{"compound": "acid dissociation C6H6N3⁺ ⇌ C6H5N3 + H⁺ in water", "system": "ligand, in any protonation state: benzotriazole", "method": "r²SCAN-D4/SMD//B3LYP-D4 with 12 explicit outer waters", "remark": "the method's mean absolute error on like measurements is 2.0 log units", "pKa at 25 °C": -0.4}
{"compound": "unsupported 12-cation-layer ZrO2 (011) slab cleaved from the centrosymmetric orthorhombic Pbcn phase", "system": "indexed on a 5.0 × 5.6 × 5.2 Å cell, bare", "method": "LDA on r²SCAN+rVV10 geometries", "remark": "not checked against measurements; the Pbcn crystal isn't quite a minimum; the film left that phase as it relaxed, and what it became depends on the search", "excess energy per surface area (mean of both faces, relative to the crystal) [J/m²]": 1.224, "energy relative to the bulk monoclinic (P21/c) phase [meV per cation]": 442.7, "magnitude of the difference between its faces' vacuum levels [eV]": 0.01}
{"compound": "trimethylsilylated amorphous SiO2 (2.1 OSi(CH3)3 nm⁻², 2.1 OH nm⁻²)", "system": "etch step (*O)3Si(OSi(CH3)3) + HF(g) → (*O)3SiF + Si(CH3)3(OH)(g) (HF replacing OSi(CH3)3), at the Si that starts bonded to O at 1.59, O at 1.61, O at 1.65 and O at 1.65 Å, whose 1.59 Å bond breaks, 1.45 nm² cell", "method": "rev-vdW-DF2//r²SCAN+rVV10", "remark": "not checked against measurements; one patch of a glass that a learned potential made; one site of one small amorphous model", "adsorption energy before reaction (negative if bound) [eV]": -0.42, "reaction energy (from the separated reactants to the separated products) [eV]": 0.12, "reaction energy (from the separated reactants to the adsorbed products, before desorption) [eV]": -0.39, "desorption energy of the gaseous product [eV]": 0.51}
{"compound": "diamond cubic elemental silicon", "system": "interstitial scandium atom (Sc(i)), in its lowest form at each charge", "method": "DFT-r2SCAN", "remark": "the spin is unsure", "isotropic principal value of the elastic dipole (positive if it expands the crystal) (charge 0) [eV]": 6.8}
{"compound": "the reaction Zn(C2H5)* + MoO2I2* → Zn(C2H5)I* + MoO2I* on Mo(110)", "method": "optB88-vdW//rev-vdW-DF2", "remark": "the same calculation in rev-vdW-DF2 missed its lab check; close to its periodic image, so may depend on the cell's size; no saddle, and the path may rise further; a reactant or product has no intact minimum", "energy of the proposed path's top above the separately adsorbed reactants [eV]": 0.61}
{"compound": "the gas-phase dissociative ionization e⁻ + GaMe(NH2)2 → GaMe(NH2) + NH2⁺ + 2 e⁻", "method": "CCSD(T)//ωB97X-D3(BJ)", "remark": "not checked against measurements", "thermochemical threshold energy at 0 K [eV]": 15.07}
{"compound": "the gas-phase dissociative ionization e⁻ + WOCl4(NHMe2) → WCl4(NHMe2) + O⁺ + 2 e⁻", "method": "ωB97M-V//ωB97X-D3(BJ)", "remark": "not checked against measurements", "thermochemical threshold energy at 0 K [eV]": 19.27}
{"compound": "amorphous HfO2 film surface with an areal OH density of 6.7/nm²", "system": "tetrakis(dimethylamido)hafnium adsorbed on a full inhibitor layer of butylphosphonic acid (bound by BuPO3H2 + OH* → PC4H10O3* + H2O; 3.3 per nm²), 1.19 nm² cell, gas at 10 Pa", "method": "transition-state theory on optB88-vdW//r²SCAN+rVV10", "remark": "not checked against measurements; one patch of a glass that a learned potential made; with estimated vibrations", "log10 of the equilibrium fractional coverage by the intact molecule, ignoring reactions (250 °C)": -6.0}
{"compound": "(111) surface of iridium with 25% of its fcc hollows occupied by oxygen in a 2×2 superstructure", "system": "Mo atom (bonded to 2 O and 2 Cl, and to O of the surface) of intact adsorbed MoO2Cl2, coverage 0.98 per nm²", "method": "r²SCAN+rVV10", "remark": "a bond of the surface opens", "shortest bond length Mo-O [Å]": 1.68, "longest bond length Mo-O [Å]": 1.81, "bond length Mo-Cl [Å]": 2.47, "bond length Mo-O (to the surface) [Å]": 1.81, "height above the adsorbate-free surface's top heavy atom [Å]": 1.6}
{"compound": "amorphous Al2O3 film surface with an areal OH density of 7.2/nm²", "system": "reaction O-H* + MoO2Cl2 → O-MoO2Cl* + HCl at a full inhibitor layer of butylamine (bound by BuNH2 + OH* → C4H10N* + H2O; 3.6 per nm²), less one molecule per cell,, 1.11 nm² cell, gas at 10 Pa", "method": "transition-state theory on rev-vdW-DF2//r²SCAN+rVV10", "remark": "not checked against measurements; an unconfirmed saddle; one patch of a glass that a learned potential made; the separated products may be too high; the slab has a lower form; with estimated vibrations", "log10 of the net rate per site in s⁻¹, ignoring competing reactions (250 °C)": 3.0, "log10 of the net rate per site in s⁻¹, ignoring competing reactions (400 °C)": 2.2, "log10 of the net rate per site in s⁻¹, ignoring competing reactions (550 °C)": 1.7}
{"compound": "a-InGaZnO4 (low density, 5.53 g/cc)", "system": "O atom (bonded to 1 In, 1 Ga and 1 Zn at 1.86 to 2.05 Å), defect-free, quenched sample 3", "method": "LAK on r²SCAN geometries", "remark": "such values missed their lab check; a learned potential made the glass", "quadrupole coupling C_Q of ¹⁷O [MHz]": 4.32}
{"compound": "non-crystalline Ga-Zn oxide of metal composition Ga:Zn = 1:5", "system": "H atom (of a hydroxyl; nearest O at 0.967 and 2.48 Å; its O has Zn at 1.94 Å (which has 4 O), Zn at 2.08 Å (4 O), Zn at 2.12 Å (4 O)) at interstitial H (charge +1; as a hydroxyl; nearest metals Zn at 2.4 Å, Zn at 2.6 Å, Zn at 2.6 Å, Zn at 2.6 Å and Zn at 2.7 Å)", "method": "HSE06 on r²SCAN geometries", "remark": "such values missed their lab check, which had only other elements; a learned potential made the glass", "quadrupole coupling C_Q of ²H [MHz]": 0.299, "field-gradient asymmetry η": 0.04}
{"compound": "an isolated pair of neutral O and Pb atoms", "system": "lowest electronic state found, spin-unrestricted", "method": "scalar-relativistic LDA", "remark": "unlike r2SCAN's", "net number of unpaired spins (1.1 Å apart)": 0.00}
{"compound": "adsorbed MoCl on tetragonal MoSi2(112) (Si termination, Si precoverage 7.3 nm⁻²)", "system": "1.24 nm² cell", "method": "optB88-vdW//rev-vdW-DF2", "remark": "the same calculation in rev-vdW-DF2 missed its lab check on clean surfaces; the surface itself rearranges; the layer rearranges into a higher form than its reference, and a lower one may exist; the search may have missed a lower arrangement of the layer", "formation energy (against Mo(s), HCl(g) and H2(g)) [eV]": -1.47, "change in adsorption energy from the clean surface (positive if weaker) [eV]": 0.01}
{"compound": "a-In–Ga–Zn–O with cation ratio In:Ga:Zn = 2:1:1", "system": "Ga atom (bonded to 4 O; 3.61 Å from the defect) at an O vacancy holding one H (charge -1; as H on metal; the missing O was bonded to 2 In and 2 Zn; nearest metals Zn at 1.5 Å, In at 2.1 Å, In at 2.2 Å, Zn at 2.4 Å and In at 3.4 Å)", "method": "DFT-r2SCAN", "remark": "not checked against measurements; a learned potential made the glass; it may ionize in a larger cell; metals trap two of the electrons, and in HSE06 such forms are almost never as stable as charge +1; without the cell's charged background, about 0.2 eV higher per unit of positive charge; with the core hole its sign may differ", "initial-state Ga 1s binding-energy shift (relative to its element's mean in the defect-free film) [eV]": -0.14, "initial-state Ga 1s binding-energy shift (relative to the same atom without the defect) [eV]": -0.07}
{"compound": "Dy-doped orthorhombic Pbcn HfO2 with 6.25% of cation sites doped and charge-compensating O vacancies on 1.56% of O sites", "system": "stress-free, one quasi-random Hf30Dy2O63 cell", "method": "r²SCAN+rVV10", "remark": "not checked against measurements", "energy relative to the polar Pca21 phase [meV per formula unit]": 89.5}